First-principles data

Cu<sub>2</sub>P in #225 / r²SCAN / calculated bandgap 0.00 eV
K5CmO5 in C2/m / r²SCAN / formation energy -1.79 eV/atom
Cs<sub>2</sub>PbCu<sub>2</sub>Br<sub>6</sub> in #12 / r2SCAN+rVV10 / electron DOS mass m<sub>de</sub> 0.32 mₑ / N<sub>C</sub> (300 K) 4.6e+18 per cm³ / energy separation to the next conduction band 1.47 eV / effective mass of a hole (m*<sub>h</sub>) 3.6 mₑ / hole density-of-states effective mass 6.0 mₑ / N<sub>v</sub> at 300 K 3.6e+20 per cm³
Na<sub>2</sub>GaBS<sub>4</sub> in #82 / HSE06 / calculated minimum direct energy gap 4.29 eV / calculated E<sub>gap</sub> with SO coupling 4.29 eV